Simulation summary

Calculations on a S-for-N substitution in anosovite-type tantalum(V) nitride (site 8f (3 Ta, ⟨d⟩ = 2.01 Å), chemical potentials of the pure elements) with rev-vdW-DF2 with HSE06 band edges (remark: not converged with the cell's size; not checked against measurements) yield a defect formation energy at mid-gap of 0.69 eV and a thermodynamically stable charge state at EF = E_VBM + Eg/2 of 1 e. With rev-vdW-DF2 with HSE06 band edges, we obtain for a Sb-for-B substitution in cubic boron arsenide (each chemical potential set to the energy per atom of the pure element) (remark: not converged with the cell's size; not checked against measurements) a defect formation energy at mid-gap of 5.43 eV and a thermodynamically stable charge state at EF = E_VBM + Eg/2 of 1 e. With rev-vdW-DF2 with HSE06 band edges, we obtain for a Si-for-Zn substitution in cubic zinc telluride (each chemical potential set to the energy per atom of the pure element) (remark: not checked against measurements) a defect formation energy at mid-gap of 2.36 eV and a thermodynamically stable charge state at EF = E_VBM + Eg/2 of 0.00 e. With r2SCAN with HSE06 band edges, we obtain for a S-for-Si substitution in FeSi-type ruthenium monosilicide (each chemical potential set to the energy per atom of the pure element) (remark: an unsure finite-size correction; not checked against measurements) a defect formation energy at mid-gap of 1.97 eV and a thermodynamically stable charge state at EF = E_VBM + Eg/2 of 2 e. With rev-vdW-DF2 with HSE06 band edges, we obtain for a P interstitial in B-niobium pentoxide [#15] (each chemical potential set to the energy per atom of the pure element) (remark: a lower state may be missing; an unsure finite-size correction; not checked against measurements) a defect formation energy at mid-gap of -3.64 eV and a thermodynamically stable charge state at EF = E_VBM + Eg/2 of 5 e. With rev-vdW-DF2 with HSE06 band edges, we obtain for a Ti interstitial in B-tantalum pentoxide (each chemical potential set to the energy per atom of the pure element) (remark: a lower state may be missing; not checked against measurements) a defect formation energy at mid-gap of -5.78 eV and a thermodynamically stable charge state at EF = E_VBM + Eg/2 of 4 e. With r2SCAN with HSE06 band edges, we obtain for B on Ta's site in ferroelectric LiTaO3 [R3c] (with the pure elements as reservoirs) (remark: not checked against measurements) a defect formation energy at mid-gap of 5.67 eV and a thermodynamically stable charge state at EF = E_VBM + Eg/2 of -2 e. Calculations on a Si-for-O substitution in cubic yttrium oxide (each chemical potential set to the energy per atom of the pure element) with r2SCAN with HSE06 band edges (remark: an unsure finite-size correction; not checked against measurements) yield a defect formation energy at mid-gap of 6.41 eV and a thermodynamically stable charge state at EF = E_VBM + Eg/2 of 4 e. With rev-vdW-DF2 with HSE06 band edges, we obtain for a Br-for-N substitution in wurtzite aluminum nitride [#186] (each chemical potential set to the energy per atom of the pure element) (remark: not converged with the cell's size; not checked against measurements) a defect formation energy at mid-gap of 5.44 eV and a thermodynamically stable charge state at EF = E_VBM + Eg/2 of 2 e. With HSE06, we obtain for Ta on Ti's site in tetragonal BaTiO3 [P4mm] (with the pure elements as reservoirs) (remark: the perfect host is probably unstable at 0 K; a hybrid suits this metal reservoir poorly; not checked against measurements) a defect formation energy at mid-gap of -0.81 eV, a thermodynamically stable charge state at EF = E_VBM + Eg/2 of 1 e and an E_f(q = +1, EF = E_VBM) of -2.49 eV. Calculations on interstitial Mg in zinc-blende InSb [F-43m] (with the pure elements as reservoirs) with rev-vdW-DF2 with HSE06 band edges (remark: an unsure finite-size correction; a lower state may be missing; not checked against measurements) yield a defect formation energy at mid-gap of 0.06 eV and a thermodynamically stable charge state at EF = E_VBM + Eg/2 of 2 e. Calculations on a Fe-for-C substitution in 4H-silicon carbide (at the 2a Wyckoff position, CN = 4 (Si), d_avg = 1.89 Å, Δμi = 0 for all exchanged species, referenced to the pure elements) with r2SCAN with HSE06 band edges (remark: not checked against measurements) yield a defect formation energy at mid-gap of 5.50 eV and a thermodynamically stable charge state at EF = E_VBM + Eg/2 of 1 e. Calculations on Cr on In's site in InAl7N8 [Cm] (an ordered alloy, with the pure elements as reservoirs) with r2SCAN with HSE06 band edges (remark: not checked against measurements) yield a defect formation energy at mid-gap of -1.10 eV and a thermodynamically stable charge state at EF = E_VBM + Eg/2 of 1 e. With HSE06, we obtain for Si on Ge's site in rutile GeO2 [P42/mnm] (with the pure elements as reservoirs) (remark: not checked against measurements) a defect formation energy at mid-gap of -2.87 eV, a thermodynamically stable charge state at EF = E_VBM + Eg/2 of 0.00 e and an E_f(q = 0, EF = E_VBM) of -2.87 eV. Calculations on a Cr-for-Al substitution in zinc-blende aluminum phosphide (each chemical potential set to the energy per atom of the pure element) with rev-vdW-DF2 with HSE06 band edges (remark: not checked against measurements) yield a defect formation energy at mid-gap of 2.26 eV and a thermodynamically stable charge state at EF = E_VBM + Eg/2 of 0.00 e. With HSE06, we obtain for Cu on Sc's site in cubic Sc2O3 [Ia-3] (on the 8a site with 6 O neighbours at a mean 2.12 Å, with the pure elements as reservoirs) (remark: a hybrid suits this metal reservoir poorly; not checked against measurements) a defect formation energy at mid-gap of 8.11 eV, a thermodynamically stable charge state at EF = E_VBM + Eg/2 of -1 e, an E_f(q = +2, EF = E_VBM) of 8.58 eV, an E_f(q = +1, EF = E_VBM) of 8.83 eV, an E_f(q = 0, EF = E_VBM) of 9.19 eV and an E_f(q = -1, EF = E_VBM) of 10.96 eV. With rev-vdW-DF2 with HSE06 band edges, we obtain for a W-for-Cd substitution in cubic cadmium sulfide [#216] (each chemical potential set to the energy per atom of the pure element) (remark: not checked against measurements) a defect formation energy at mid-gap of 2.26 eV and a thermodynamically stable charge state at EF = E_VBM + Eg/2 of 2 e. Calculations on Gd on In's site in ZnInGaO4 [R3m] (with the pure elements as reservoirs) with rev-vdW-DF2 with HSE06 band edges (remark: the guest's 4f shell is frozen; not checked against measurements) yield a defect formation energy at mid-gap of -4.16 eV and a thermodynamically stable charge state at EF = E_VBM + Eg/2 of 0.00 e. Calculations on a Br-for-O substitution in monoclinic hafnium oxide (4e site, 3×Hf + 1×O coordination, d_avg = 2.19 Å, μi = μi(pure element)) with r2SCAN with HSE06 band edges (remark: not converged with the cell's size; not checked against measurements) yield a defect formation energy at mid-gap of 5.90 eV and a thermodynamically stable charge state at EF = E_VBM + Eg/2 of 1 e. With rev-vdW-DF2 with HSE06 band edges, we obtain for a Cd-for-Si substitution in β-silicon nitride (each chemical potential set to the energy per atom of the pure element) (remark: not converged with the cell's size; not checked against measurements) a defect formation energy at mid-gap of 5.57 eV and a thermodynamically stable charge state at EF = E_VBM + Eg/2 of -2 e. With rev-vdW-DF2 with HSE06 band edges, we obtain for a Zr-for-Al substitution in Al7BN8 [#8] (ordered alloy, Wyckoff 4b, NN: 4 N, d_avg = 1.90 Å, Δμi = 0 vs. pure elements) (remark: not checked against measurements) a defect formation energy at mid-gap of 0.96 eV and a thermodynamically stable charge state at EF = E_VBM + Eg/2 of 1 e. With rev-vdW-DF2 with HSE06 band edges, we obtain for Ta on Mo's site in 2H-MoS2 [P63/mmc] (with the pure elements as reservoirs) (remark: not checked against measurements) a defect formation energy at mid-gap of -1.06 eV and a thermodynamically stable charge state at EF = E_VBM + Eg/2 of -1 e. With r2SCAN with HSE06 band edges, we obtain for interstitial Al in α-quartz SiO2 [P3221] (with the pure elements as reservoirs) (remark: a lower state may be missing; not checked against measurements) a defect formation energy at mid-gap of 2.39 eV and a thermodynamically stable charge state at EF = E_VBM + Eg/2 of 1 e. With HSE06, we obtain for a Si interstitial in α-gallium nitride (each chemical potential set to the energy per atom of the pure element) (remark: a lower state may be missing; not checked against measurements) a defect formation energy at mid-gap of 5.47 eV, a thermodynamically stable charge state at EF = E_VBM + Eg/2 of 2 e, an E_f(q = +4, EF = E_VBM) of -0.90 eV, an E_f(q = +2, EF = E_VBM) of 2.26 eV and an E_f(q = 0, EF = E_VBM) of 8.07 eV. Calculations on a F interstitial in paratellurite (tellurium dioxide) (each chemical potential set to the energy per atom of the pure element) with HSE06 (remark: a lower state may be missing; not checked against measurements) yield a defect formation energy at mid-gap of -1.21 eV, a thermodynamically stable charge state at EF = E_VBM + Eg/2 of -1 e, an E_f(q = +1, EF = E_VBM) of -1.91 eV and an E_f(q = -1, EF = E_VBM) of 0.89 eV. With r2SCAN+rVV10 with HSE06 band edges, we obtain for a Cu interstitial in 2H-tungsten diselenide (each chemical potential set to the energy per atom of the pure element) (remark: a lower state may be missing; not checked against measurements) a defect formation energy at mid-gap of 1.49 eV and a thermodynamically stable charge state at EF = E_VBM + Eg/2 of 1 e. Calculations on a Zn interstitial in c-boron nitride (each chemical potential set to the energy per atom of the pure element) with r2SCAN with HSE06 band edges (remark: a lower state may be missing; not checked against measurements) yield a defect formation energy at mid-gap of 14.60 eV and a thermodynamically stable charge state at EF = E_VBM + Eg/2 of 2 e. Calculations on an Ar interstitial in disilicon dinitride oxide (Si2ON2) [#36] (each chemical potential set to the energy per atom of the pure element) with rev-vdW-DF2 with HSE06 band edges (remark: a lower state may be missing; not checked against measurements) yield a defect formation energy at mid-gap of 2.27 eV and a thermodynamically stable charge state at EF = E_VBM + Eg/2 of 0.00 e. Calculations on a Sr-for-Ti substitution in rutile titanium dioxide (each chemical potential set to the energy per atom of the pure element) with r2SCAN with HSE06 band edges (remark: not converged with the cell's size; not checked against measurements) yield a defect formation energy at mid-gap of 4.95 eV and a thermodynamically stable charge state at EF = E_VBM + Eg/2 of -2 e. With HSE06, we obtain for a P-for-Zr substitution in HZO (HfZrO4) [#4] (ordered structure, atoms exchanged with the bulk elements) (remark: a hybrid suits this metal reservoir poorly; not checked against measurements) a defect formation energy at mid-gap of 6.53 eV, a thermodynamically stable charge state at EF = E_VBM + Eg/2 of 1 e, an E_f(q = +1, EF = E_VBM) of 3.66 eV and an E_f(q = -1, EF = E_VBM) of 10.32 eV. With HSE06, we obtain for a Ti-for-Al substitution in ScAl7N8 [#8] (ordered alloy, Wyckoff position 2a, coordinated by 4 N at an average distance of 1.91 Å, chemical potentials referenced to the elemental phases) (remark: a hybrid suits this metal reservoir poorly; not checked against measurements) a defect formation energy at mid-gap of -0.12 eV, a thermodynamically stable charge state at EF = E_VBM + Eg/2 of 1 e, an E_f(q = +1, EF = E_VBM) of -2.81 eV, an E_f(q = 0, EF = E_VBM) of 0.67 eV and an E_f(q = -1, EF = E_VBM) of 5.39 eV. With HSE06, we obtain for a Na-for-B substitution in zinc-blende boron phosphide [#216] (each chemical potential set to the energy per atom of the pure element) (remark: not converged with the cell's size; not checked against measurements) a defect formation energy at mid-gap of 6.79 eV, a thermodynamically stable charge state at EF = E_VBM + Eg/2 of 0.00 e and an E_f(q = 0, EF = E_VBM) of 6.79 eV.